Computed values

| Formula | Symmetry | Case | Method | Remark | Result |
|---|---|---|---|---|---|
| 5-layer stack of BN in Ab Bc Cb Ba Ab stacking | - | stacking order: bottom → top, anions: uppercase | rev-vdW-DF2 | not checked against measurements | spacing between the facing atomic planes of layers 1 and 2 (from the bottom) 3.273 Å; spacing between the facing atomic planes of layers 2 and 3 (from the bottom) 3.275 Å; spacing between the facing atomic planes of layers 3 and 4 (from the bottom) 3.259 Å; spacing between the facing atomic planes of layers 4 and 5 (from the bottom) 3.288 Å |
| CoCp2 adsorbed on a free monolayer of MoS2 | - | coverage 0.72 per nm², intact | r²SCAN+rVV10 | not checked against measurements; the gap nearly closes, so it's sensitive to the cell and method | adsorption energy (negative if bound) -0.71 eV |
| the gas-phase ligand exchange Rh(acac)3 + AlH3 → RhH(acac)2 + AlH2(acac) | - | acac: acetylacetonate | transition-state theory with Eckart tunneling on ωB97M-V//ωB97X-D3(BJ) | not checked against measurements | log10 of the rate constant in cm³ molecule⁻¹ s⁻¹ (100 °C, high-pressure limit) -18.6; log10 of the rate constant in cm³ molecule⁻¹ s⁻¹ (200 °C, high-pressure limit) -17.4; log10 of the rate constant in cm³ molecule⁻¹ s⁻¹ (300 °C, high-pressure limit) -16.6; log10 of the rate constant in cm³ molecule⁻¹ s⁻¹ (400 °C, high-pressure limit) -16.0 |
| amorphous SiO₂ film surface with an areal OH density of 4.1/nm² | - | methoxo(methyl)bis(methylcyclopentadienyl)hafnium adsorbed on a full inhibitor layer of trimethoxy(propyl)silane (bound by Si(nPr)(OMe)3 + H* → SiC5H13O2* + CH4O; 2.8 per nm²), less one molecule per cell,, 1.45 nm² slab cell, gas phase at 10 Pa | transition-state theory on optB88-vdW//r²SCAN+rVV10 | not checked against measurements; one patch of a glass that a learned potential made; the slab has a lower form; with estimated vibrations | log10 of the equilibrium fractional coverage by the intact molecule, ignoring reactions (250 °C) -4.2 |
| β-Si₃N₄ (0001) facet functionalized with NH₂ at 6.0/nm² and NH at 6.0/nm² | - | C atom (in C10H14IrO4; bonded to O and 2 C; one of 4 alike) of the adsorbed product of the step N-H* + Ir(acac)3 → N-Ir(acac)2* + Hacac, surface coverage 0.67 nm⁻² | r²SCAN+rVV10 | the product may have lower forms | bond length C-O 1.27 Å; shortest bond length C-C 1.40 Å; longest bond length C-C 1.50 Å; height above the adsorbate-free surface's top heavy atom 3.7 Å |
| P2_ad → 2 P_ad on Ru(101̄5) | - | - | optB88-vdW//rev-vdW-DF2 | not checked against measurements | reaction energy (each species adsorbed separately) -1.75 eV |
| W | Im3̄m, cubic | 1/2⟨111⟩ edge dislocation with an W interstitial, Burgers vector b = 1/2⟨111⟩, ξ = ⟨112⟩, glide on (110), linear defect density of 1 per 7.7 Å | RPBE on PBEsol geometries | the same calculation in r2SCAN missed its lab check; may not be converged with the cell's size | binding energy to the dislocation (positive if they attract) 8.85 eV |
| SrHfO₃ (perovskite) with vacancy concentrations of 1/8 V_Sr and 1/8 V_O per formula unit | - | most stable configuration found, fully relaxed, Pm symmetry, pseudocubic a ≤ b ≤ c, clamped single-domain values at 0 K | PBEsol | the same calculation in r2SCAN+rVV10 missed its lab check | lowest principal static permittivity 22.3; middle principal static permittivity 26.7; highest principal static permittivity 29.5 |